Q: What does rev-vdW-DF2 give for CH3O adsorbed on Mo(110) precovered with 2.3 acac per nm² (1.75 nm² cell, acac: acetylacetonate) (remark: the layer has a lower arrangement that the search missed)?
A: The net adsorbate charge (Bader partitioning of the electron density) is -0.63 e, the work function change upon adsorption, ΔΦ is -0.21 eV and the highest harmonic wavenumber of the adsorbate is 3017 1/cm.